Computed values

Formula	System	Method	Remark	Result
a-Si<sub>3</sub>N<sub>4</sub> with an areal density of 4.3 per nm² for NH<sub>2</sub> and 4.3 per nm² for NH	reaction N-H* + TaCl5 → N-TaCl4* + HCl, slab cell with a surface area of 1.16 nm²	r2SCAN+rVV10	this method missed its lab check on barriers; includes a surface proton's move; its edge-sharing tetrahedra may be unusually reactive; one patch of a glass that a learned potential made; the slab has a lower form	barrier height measured from the adsorbed state 0.95 eV
amorphous InGaZnO<sub>4</sub> with 6.9 OH/nm²	reaction O-H* + O-Zr(NEtMe)3* → (O)2Zr(NEtMe)2* + HNEtMe (later ligand exchange; following O-H* + Zr(NEtMe)4 → O-Zr(NEtMe)3* + HNEtMe; the grafted Zr is bonded to one O and one OH of the surface), lateral cell area of 1.16 nm²	rev-vdW-DF2//r2SCAN+rVV10	r2SCAN+rVV10 missed its lab check on barriers; a higher saddle may lie on the way; may be largely strain; one patch of a glass that a learned potential made; the saddle covers only a later part of the step; the saddle may be that of another motion	energy barrier measured from the start of the path 0.07 eV